First-principles data

formula	space group	theory	ΔHf [eV per atom]
Bi4Sn	#139	DFT-PBE	0.12